Calculated properties

## Co2Si-type GeSr₂
r2SCAN+rVV10 results
electron density-of-states effective mass: 0.345 mₑ
electron effective mass in the lightest direction: 0.14 mₑ
electron effective mass in the heaviest direction: 0.623 mₑ
interband spacing to the next-higher band at the electron band edge: 0.37 eV
valence-band DOS effective mass: 1.748 mₑ
effective hole mass mh* along the direction of smallest mass: 0.419 mₑ

## BaN₂Si (No. 64)
DFT (r2SCAN) results
electron density-of-states effective mass: 2.48 mₑ
electron effective mass in the lightest direction: 0.80 mₑ
electron effective mass in the heaviest direction: 1.14 mₑ
interband spacing to the next-higher band at the electron band edge: 0.36 eV
valence-band DOS effective mass: 1.27 mₑ
effective hole mass mh* along the direction of smallest mass: 0.67 mₑ

## barium lead sulfide BaPb₃S₄ (No. 139)
r2SCAN+rVV10 results
electron density-of-states effective mass: 0.40 mₑ
electron effective mass in the lightest direction: 0.16 mₑ
electron effective mass in the heaviest direction: 0.77 mₑ
interband spacing to the next-higher band at the electron band edge: 0.19 eV
valence-band DOS effective mass: 0.30 mₑ
effective hole mass mh* along the direction of smallest mass: 0.20 mₑ

## Sr-Sn compound Sr₂Sn (No. 62)
r2SCAN+rVV10 results
electron density-of-states effective mass: 0.32 mₑ
electron effective mass in the lightest direction: 0.12 mₑ
electron effective mass in the heaviest direction: 0.61 mₑ
interband spacing to the next-higher band at the electron band edge: 0.65 eV
valence-band DOS effective mass: 0.81 mₑ
effective hole mass mh* along the direction of smallest mass: 0.19 mₑ

## Tl2Zn3SeS4 (R3m)
r2SCAN+rVV10 results
electron density-of-states effective mass: 1.61 mₑ
electron effective mass in the lightest direction: 0.66 mₑ
electron effective mass in the heaviest direction: 1.25 mₑ
interband spacing to the next-higher band at the electron band edge: 0.93 eV
valence-band DOS effective mass: 3.15 mₑ
effective hole mass mh* along the direction of smallest mass: 0.57 mₑ

## As₄BaGa₄O₁₃ (No. 82)
DFT (r2SCAN) results
electron density-of-states effective mass: 1.82 mₑ
electron effective mass in the lightest direction: 1.03 mₑ
electron effective mass in the heaviest direction: 1.34 mₑ
interband spacing to the next-higher band at the electron band edge: 0.83 eV
valence-band DOS effective mass: 11.52 mₑ
effective hole mass mh* along the direction of smallest mass: 5.81 mₑ

## rock-salt AgCl
DFT (r2SCAN) results
electron density-of-states effective mass: 0.29 mₑ
electron effective mass in the lightest direction: 0.29 mₑ
electron effective mass in the heaviest direction: 0.29 mₑ
interband spacing to the next-higher band at the electron band edge: 5.00 eV
valence-band DOS effective mass: 6.26 mₑ
effective hole mass mh* along the direction of smallest mass: 0.81 mₑ
lab value: electron mass = 0.41 m_e (polaron)

## chalcopyrite InLiTe₂ (No. 122)
r2SCAN+rVV10 results
electron density-of-states effective mass: 0.26 mₑ
electron effective mass in the lightest direction: 0.26 mₑ
electron effective mass in the heaviest direction: 0.32 mₑ
interband spacing to the next-higher band at the electron band edge: 0.74 eV
valence-band DOS effective mass: 0.83 mₑ
effective hole mass mh* along the direction of smallest mass: 0.65 mₑ

## rubidium sodium phosphide RbNaP₃ (No. 69)
DFT (r2SCAN) results
electron density-of-states effective mass: 0.72 mₑ
electron effective mass in the lightest direction: 0.22 mₑ
electron effective mass in the heaviest direction: 1.69 mₑ
interband spacing to the next-higher band at the electron band edge: 0.88 eV
valence-band DOS effective mass: 0.664 mₑ
effective hole mass mh* along the direction of smallest mass: 0.456 mₑ

## B₂Hg₃O₆ (No. 167)
DFT (r2SCAN) results
electron density-of-states effective mass: 1.35 mₑ
electron effective mass in the lightest direction: 1.02 mₑ
electron effective mass in the heaviest direction: 2.15 mₑ
interband spacing to the next-higher band at the electron band edge: 1.86 eV
valence-band DOS effective mass: 19.30 mₑ
effective hole mass mh* along the direction of smallest mass: 3.46 mₑ

## lithium hafnium molybdenum nitride Li₁₀Hf₂MoN₈ (No. 11)
DFT (r2SCAN) results
electron density-of-states effective mass: 3.54 mₑ
electron effective mass in the lightest direction: 0.67 mₑ
electron effective mass in the heaviest direction: 7.67 mₑ
interband spacing to the next-higher band at the electron band edge: 0.10 eV
valence-band DOS effective mass: 1.72 mₑ
effective hole mass mh* along the direction of smallest mass: 0.40 mₑ

## delafossite AgCrO₂
r2SCAN+U results
electron density-of-states effective mass: 1.23 mₑ
closest approach in energy of the next band to the lowest conduction band in the vicinity of the CBM: 0.63 eV
electron effective mass in the lightest direction: 0.55 mₑ
electron effective mass in the heaviest direction: 1.30 mₑ
interband spacing to the next-higher band at the electron band edge: 1.25 eV
valence-band DOS effective mass: 14.20 mₑ

## Dion–Jacobson Ba₂CsNb₃O₁₀
DFT (r2SCAN) results
electron density-of-states effective mass: 0.88 mₑ
electron effective mass in the lightest direction: 0.31 mₑ
interband spacing to the next-higher band at the electron band edge: 0.54 eV
valence-band DOS effective mass: 3.64 mₑ
effective hole mass mh* along the direction of smallest mass: 1.31 mₑ
energy separation to the next band at the valence band maximum: 0.00 eV

## AlGeTe3 (R-3)
r2SCAN+D4 results
electron density-of-states effective mass: 1.20 mₑ
closest approach in energy of the next band to the lowest conduction band in the vicinity of the CBM: 0.08 eV
electron effective mass in the lightest direction: 0.25 mₑ
electron effective mass in the heaviest direction: 0.99 mₑ
interband spacing to the next-higher band at the electron band edge: 0.24 eV
valence-band DOS effective mass: 2.91 mₑ

## As₂SeTe₂ (No. 166)
DFT (r2SCAN) results
electron density-of-states effective mass: 0.17 mₑ
electron effective mass in the lightest direction: 0.10 mₑ
electron effective mass in the heaviest direction: 0.29 mₑ
interband spacing to the next-higher band at the electron band edge: 0.29 eV
valence-band DOS effective mass: 0.84 mₑ
effective hole mass mh* along the direction of smallest mass: 0.28 mₑ

## TlOBr (R-3m)
r2SCAN+rVV10 results
electron density-of-states effective mass: 0.148 mₑ
electron effective mass in the lightest direction: 0.139 mₑ
electron effective mass in the heaviest direction: 0.168 mₑ
interband spacing to the next-higher band at the electron band edge: 2.23 eV
valence-band DOS effective mass: 6.802 mₑ
effective hole mass mh* along the direction of smallest mass: 2.458 mₑ